First-principles data

Within PBEsol+DMFT, rutile vanadium dioxide is found to have a max. long-lived d moment (PM state) of 0.654 μB and a max. instantaneous d moment of 1.573 μB.

Within PBEsol+DMFT, V2CrCo (space group P4/mmm) is found to have a max. long-lived d moment (PM state) of 0.460 μB, a max. instantaneous d moment of 1.894 μB and an effective mass enhancement of 1.520.

The (100) surface of SmCoGe (space group Pnma) (3.6 Å film) was studied in PBEsol+DMFT, where its max. long-lived d moment (PM state) equals 0.152 μB and its max. instantaneous d moment equals 1.405 μB.

Within PBEsol+DMFT, the (101̄0) surface of Ni₂SbSc (space group P6₃/mmc) (t_film = 7.2 Å) is found to have a max. long-lived d moment (PM state) of 0.103 μB, a max. instantaneous d moment of 0.972 μB and an effective mass enhancement of 1.284.

A neutral indium-site vacancy (V_In) in FeInMn₂N (space group P4/mmm) (30-atom simulation cell) was studied in PBEsol+DMFT, where its max. long-lived d moment (PM state) equals 3.424 μB and its max. instantaneous d moment equals 3.612 μB.

A chromium-for-platinum substitution (Cr_Pt) in PtS₇Sn₃Te (space group R3m) (1/4 substitution) was studied in PBEsol+DMFT, where its max. long-lived d moment (PM state) equals 3.078 μB and its max. instantaneous d moment equals 3.308 μB.

Within PBEsol+DMFT, BeLa3CrS7 (space group P63) (remark: not the ground state) is found to have a max. long-lived d moment (PM state) of 3.069 μB and a max. instantaneous d moment of 3.294 μB.

Within PBEsol+DMFT, the (100) surface of H₄PdRb₂ (space group I4/mmm) (t_film = 15.0 Å) is found to have a max. long-lived d moment (PM state) of 0.015 μB and a max. instantaneous d moment of 0.661 μB.

NbO₄Zr (space group I4₁md) was studied in PBEsol+DMFT, where its max. long-lived d moment (PM state) equals 0.487 μB, its max. instantaneous d moment equals 1.478 μB and its effective mass enhancement equals 1.512.

Within PBEsol+DMFT, Fe substituting for Cr (12-fold site) in Cr5P4 (space group I4/m) (1 in 15) is found to have a max. long-lived d moment (PM state) of 1.188 μB and a max. instantaneous d moment of 2.033 μB.

Within PBEsol+DMFT, a (10-11) film of Fe3SnGe (about 8 Å thick (on the ordered crystal's own axes), with Os for the outermost Fe) is found to have a max. long-lived d moment (PM state) of 1.535 μB, a max. instantaneous d moment of 2.201 μB and an effective mass enhancement of 3.207.

Within PBEsol+DMFT, a sulfur-for-fluorine substitution (S_F) (next to 1 V) in Cs₂F₄V (space group I4/mmm) (1/20 substitution) (remark: not the ground state) is found to have a max. long-lived d moment (PM state) of 2.961 μB and a max. instantaneous d moment of 2.999 μB.

Within PBEsol+DMFT, an indium-for-manganese substitution (In_Mn) (next to 4 Br and 2 S) in BiBrMnS₂ (space group C2/m) (1/6 substitution) (remark: not the ground state) is found to have a max. long-lived d moment (PM state) of 4.842 μB and a max. instantaneous d moment of 4.858 μB.

A nickel-for-indium substitution (Ni_In) in rocksalt indium arsenide (space group Fm3̄m) (1/16 substitution) was studied in PBEsol+DMFT, where its max. long-lived d moment (PM state) equals 0.045 μB and its max. instantaneous d moment equals 1.033 μB.

SeV₂ (space group P4/nmm) was studied in PBEsol+DMFT, where its max. long-lived d moment (PM state) equals 0.258 μB, its max. instantaneous d moment equals 1.903 μB and its effective mass enhancement equals 1.295.

A neutral titanium-site vacancy (V_Ti) in Al₆CuTi (space group Cmmm) (32-atom simulation cell) was studied in PBEsol+DMFT, where its max. long-lived d moment (PM state) equals 0.203 μB and its max. instantaneous d moment equals 1.683 μB.

AlB2-type VB2 (space group P6/mmm) was studied in PBEsol+DMFT, where its max. long-lived d moment (PM state) equals 0.122 μB and its max. instantaneous d moment equals 1.771 μB.

Within PBEsol+DMFT, the (110) surface of Co₄Ni₃Ru (space group Pmm2) (t_film = 4.1 Å) is found to have a max. long-lived d moment (PM state) of 1.278 μB, a max. instantaneous d moment of 1.761 μB and an effective mass enhancement of 2.615.

The (112̄0) surface of AlN₂Ti (space group R3̄m) (t_film = 4.3 Å) was studied in PBEsol+DMFT, where its max. long-lived d moment (PM state) equals 0.230 μB, its max. instantaneous d moment equals 1.442 μB and its effective mass enhancement equals 1.218.

CuAl2-type NiTa₂ (space group I4/mcm) was studied in PBEsol+DMFT, where its max. long-lived d moment (PM state) equals 0.048 μB and its max. instantaneous d moment equals 1.083 μB.

MoO₆TaV (space group P4̄2₁m) was studied in PBEsol+DMFT, where its max. long-lived d moment (PM state) equals 0.686 μB, its max. instantaneous d moment equals 1.739 μB and its effective mass enhancement equals 1.644.

S₅Se₃VW₃ (space group Pm) was studied in PBEsol+DMFT, where its max. long-lived d moment (PM state) equals 0.313 μB and its max. instantaneous d moment equals 1.814 μB.

Ba₂Ga₁₀IrRh₃ (space group Cm) was studied in PBEsol+DMFT, where its max. long-lived d moment (PM state) equals 0.039 μB, its max. instantaneous d moment equals 1.140 μB and its effective mass enhancement equals 1.024.

Within PBEsol+DMFT, CoGaZr₄ (space group I422) is found to have a max. long-lived d moment (PM state) of 0.178 μB, a max. instantaneous d moment of 1.460 μB and an effective mass enhancement of 1.080.

Within PBEsol+DMFT, a (110) film of NiAlP (about 12 Å thick (on the ordered crystal's own axes), with In for the outermost Al) is found to have a max. long-lived d moment (PM state) of 0.087 μB, a max. instantaneous d moment of 0.975 μB and an effective mass enhancement of 1.131.

Within PBEsol+DMFT, an iron-for-vanadium substitution (Fe_V) (site 2 of 2) in Ir₃Pt₃V₂ (space group P6̄m2) (1/6 substitution) is found to have a max. long-lived d moment (PM state) of 2.659 μB and a max. instantaneous d moment of 2.860 μB.

Rb4Fe2S5 (space group P-1) was studied in PBEsol+DMFT (remark: not the ground state), where its max. long-lived d moment (PM state) equals 2.909 μB and its max. instantaneous d moment equals 3.092 μB.

Within PBEsol+DMFT, Co2Ge (space group P4/nmm) is found to have a max. long-lived d moment (PM state) of 0.433 μB and a max. instantaneous d moment of 1.465 μB.

Within PBEsol+DMFT, the (100) surface of Fe₁₀Si (space group C2/m) (t_film = 5.0 Å) is found to have a max. long-lived d moment (PM state) of 2.706 μB and a max. instantaneous d moment of 2.867 μB.

NbS₁₀Sn₂Ti₂ (space group C2/m) was studied in PBEsol+DMFT, where its max. long-lived d moment (PM state) equals 0.140 μB, its max. instantaneous d moment equals 1.653 μB and its effective mass enhancement equals 1.077.

Within PBEsol+DMFT, the (001) surface of C₃Cr₂Hf₂ (space group C2/m) (t_film = 4.8 Å) is found to have a max. long-lived d moment (PM state) of 0.669 μB, a max. instantaneous d moment of 2.038 μB and an effective mass enhancement of 1.535.

A neutral scandium-on-copper antisite defect (Sc_Cu) in CuInPd₂Sc₄ (space group R3̄m) (32-atom simulation cell) was studied in PBEsol+DMFT, where its max. long-lived d moment (PM state) equals 0.022 μB and its max. instantaneous d moment equals 0.776 μB.